[PET-OMat-S (machine-learned potential)] Y₄P₃N (Pm3̄m): cell volume per atom = 21 Å3/atom
[r2SCAN meta-GGA] MoSi2-type AlAu₂ (I4/mmm): near-Fermi-level density of states (DOS, window half-width ≈ 0.2 eV) = 0.220 states/eV per atom, mean magnitude of the group velocity on the Fermi surface = 12.35 10⁵ m/s
[PET-MAD-S 1.6 (machine-learned potential)] RhPt (R3̄m): enthalpy of formation = -0.1 eV atom⁻¹
[DFT (PBEsol)] Ca4P2O (I4/mmm), (100) surface, 11.1 Å film: calculated E_gap = 0.2 eV